| Formula | Space group | Case | Theory | Remark | Result |
|---|---|---|---|---|---|
| fluorinated (111) surface of bixbyite Y₂O₃ (9.3 F per nm²) | - | etch step *YF2 + HCl(g) → *YF2-Cl + H (on 1 O) (HCl splitting its H-Cl bond), at a site with one Y that starts bonded to O at 2.20, O at 2.22, O at 2.28, O at 2.33, F at 2.29 and F at 2.38 Å, 1.94 nm² cell | r2SCAN+rVV10 | not checked against measurements; no saddle was found; the barrier from the intact adsorbed state is unknown; the surface has many forms, and lower ones may exist | activation energy relative to the start of the reaction path 0.00 eV |
| (101) surface of α-cristobalite SiO₂ with 4.9 Q³ silanols/nm² | - | band of the O-H stretch of OH bonded to Hf (the 3rd highest in wavenumber of 3 such; one mode per cell) at the reacting site before the step Hf-O-H* + SiMe3(NMe2) → Hf-O-SiMe3* + HNMe2 (earlier: HfCl4 binds at O-H and loses Cl as HCl, then H2O replaces the grafted group's Cl with OH, releasing HCl (three times)), 1.6 nm² cell | r2SCAN+rVV10 | - | avg. bond length (stretching bonds) 0.962 Å; longitudinal interatomic force constant (Cartesian IFC) of the bond 49.6 eV/Å² |
| ligand redistribution WH₂(O)Cl₂(g) + SiH₄(g) → WH₃(O)Cl(g) + SiH₃Cl(g) | - | - | transition-state theory with Eckart tunneling on ωB97M-V//ωB97X-D3(BJ) (ωB97X-V for some structures) | not checked against measurements | log10(k∞/cm³ molecule⁻¹ s⁻¹) at 100 °C -24.3; log10(k∞/cm³ molecule⁻¹ s⁻¹) at 200 °C -22.0; log10(k∞/cm³ molecule⁻¹ s⁻¹) at 300 °C -20.5; log10(k∞/cm³ molecule⁻¹ s⁻¹) at 400 °C -19.4 |
| polar orthorhombic (Pca21) HfO2 with Sr on 6.25% of the cation sites and W on 6.25% of the cation sites | - | stress-free, one quasi-random Hf28Sr2W2O64 cell | r2SCAN+rVV10 | - | volume/cation 33.64 Å^3; average polar anion displacement relative to the fluorite structure 0.278 Å |
| zinc-blende ZnS(110) slab bearing two intact H₂S, one SH and one H for every three surface Zn atoms | - | band of the rock of CH3 bonded to Si (mixed with the antisymmetric Si-C stretch of CH3 bonded to Si; the 2nd highest in wavenumber of 3 such; 2 modes per cell) at the reacting site after the step S-H* + SiMe3(NMe2) → S-SiMe3* + HNMe2, 1.2 nm² cell | PBEsol | not checked against measurements; the product may have lower forms; rough, from few k-points | total in-plane IR intensity per cell (both components added) 35 km/mol |
| gas-phase oxidative addition Ir(hfac)(CO)₂ + CH₃CH₂I → Ir(C₂H₅)(hfac)I(CO)₂, hfac = 1,1,1,5,5,5-hexafluoropentane-2,4-dionate | - | hfac: hexafluoroacetylacetonate | ωB97X-D3(BJ) | the path may end in a higher isomer of the product | change in entropy from reactants to products at 298 K and 1 bar -190.4 J/(mol K); ΣZPE(products) − ΣZPE(reactants) 4.2 kJ/mol |
| bare (111)-oriented copper surface | - | surface Cu atom (bonded to 9 Cu, and to Si of the adsorbate; level with the adsorbate-free surface's top heavy atom) beside intact adsorbed SiF3, coverage 1.14 per nm² | r2SCAN+rVV10 | - | shortest Cu-Cu bond distance 2.51 Å; longest Cu–Cu bond length 2.54 Å; distance from surface Cu to the bonded Si atom of the adsorbate 2.26 Å |
| Si-C scission of Si(OH)₃-CH₂F by F⁻ in water, modelling a low-k film before or after plasma exposure | - | 3 further explicit waters, etchant at 1 mol/L, associative path | ωB97M-V/SMD//B3LYP-D4 | this method missed its lab check | overall free-energy barrier ΔG‡ (25 °C, largest climb from the reactants or any earlier minimum) 126.8 kJ/mol; per-bond log10 TST rate (rate in s⁻¹) for 1 M etchant at T = 25 °C -9.4; log10 k_Eyring (second order, per bond, k in L mol⁻¹ s⁻¹, dilute limit, 25 °C) -9.4 |
| dissociation step *RhCl(PF₃)₂ → *RhCl(PF₃) + *PF₃ on Al/Rh(111) with 11.4 Al atoms per nm² already on the surface | - | 1.57 nm² cell | rev-vdW-DF2 | this method missed its lab check on clean surfaces' barriers; the surface itself rearranges; counts from the reactant's rearranged layer; the top may be too high, as its layer is in a higher form than the reactant's; the search may have missed a lower arrangement of the layer; the clean surface's value is doubtful | difference in gas-referenced transition-state energy between the covered and clean surfaces (covered − clean) -0.20 eV |
| Ga-doped MgZnO₂ (Pmc2₁), 6.25% Ga_Zn, 1.3×10²¹ cm⁻³ | - | ordered alloy, periodic array of neutral dopants, at the undoped r2SCAN lattice, no spin-orbit coupling | HSE06 on r2SCAN geometries | this method missed its lab check | calculated shift in bandgap energy from the undoped to the doped crystal (host-like band edges) -0.213 eV |
| bare tetragonal SrTiO3(001), SrO-ended | - | recoil ejection of O from the surface, kick along the outward normal to the O atom, which has 1 O-Ti and 4 O-Sr bonds to the surface and is outermost, 1.21 nm² cell at 0 K, one trajectory after a recoil of 10.05 eV | r2SCAN molecular dynamics | the fragment may still share charge with the slab where its flight was stopped | kinetic energy of the oxygen atom's motion normal to the surface at 45.57 fs into the trajectory 2.62 eV; kinetic energy of the oxygen atom's motion normal to the surface at 53.79 fs into the trajectory 2.29 eV |
| wurtzite AlN | P63mc | Sc on Al's site next to a vacancy of Al, charge -2, spin 1/2, about C1 symmetry, nucleus: Al with 4 N at 1.87 to 1.90 Å, 1.87 Å from the atom with the most spin, the higher in isotropic coupling's size of 2 such | PBEsol on HSE06 geometries | the isotropic part lacks core polarization | ²⁷Al Fermi contact coupling A_iso -21.7 MHz; ²⁷Al anisotropic hyperfine constant b (A∥ = a + 2b) 1.05 MHz |
| non-crystalline In–Ga–Zn oxide with [In]:[Ga]:[Zn] = 3:1:2 | - | O atom (bonded to 1 In and 3 Zn; 3.38 Å from the defect) at an O vacancy (charge +2; the missing O was bonded to 2 In and 1 Zn; nearest metals Zn at 2.2 Å, In at 2.6 Å, In at 2.6 Å, Zn at 2.9 Å and In at 3.1 Å) | r2SCAN | such values missed their lab check; a learned potential made the glass | electric quadrupole coupling constant C_Q of the O-17 nucleus 2.66 MHz; η (EFG) 0.84 |
| the reactant complex of the gas-phase ligand exchange MoBr4 + BCl3 → MoBr3Cl + BBrCl2 | - | triplet | ωB97X-D3(BJ) | - | ΔS with respect to the free reactants at 298 K and 1 bar -130.9 J/(mol K); Hirshfeld charge of the first reactant fragment 0.01 e; net spin population on the first reactant fragment 2.00 |
| reaction Ni(iPr-amd)2* → Ni(iPr-amd)* + iPr-amd* on Al/Ni-terminated NiAl(110) precovered with 7.3 CH3 per nm² | - | 1.64 nm² cell, iPr-amd: N,N'-diisopropylacetamidinate | RPBE//rev-vdW-DF2 | the barrier may be too high, as the path starts above the reactants' lowest state; the clean surface was searched harder than the layer; only an estimate, as no saddle converged; it binds differently on the clean surface | difference in gas-referenced transition-state energy between the covered and clean surfaces (covered − clean) 3.39 eV |
| EtSH adsorbed on GaAs(110), with one OH on each top Ga and one H on each top As | - | coverage 0.74 per nm², intact | rev-vdW-DF2//r2SCAN+rVV10 | not checked against measurements; the surface is metastable, as it has a lower form; at best metastable, as a reacted form is lower in r2SCAN+rVV10 | energy of adsorption, negative when adsorption is favorable -0.53 eV |